DFT results

Ba3MgMo2O9 in C2 / r2SCAN+U / C11 246 GPa / C12 80.0 GPa / C13 72.0 GPa / C22 250 GPa / C23 74.1 GPa / C33 252 GPa